DFT results

Sn3Ge4SeTe6 [Cm], neutral selenium on the tellurium site (site 6 of 6), relative to the pure elements, supercell of 42 atoms by PET-OMAD-S (machine-learned potential) (remark: doubtful) => defect formation energy -0.21 eV
BaIrRhP2 [I-4m2] by PBEsol => formation energy per atom -0.97 eV/atom
LiCu3ZrSe4 [P-43m] by LAK (remark: doubtful: it includes the strain energy of another functional's geometry) => formation energy per atom -0.86 eV/atom
MgCd5S6 [R3] by HSE06 => cell length a 7.177 Å, cell parameter along the c axis 20.18 Å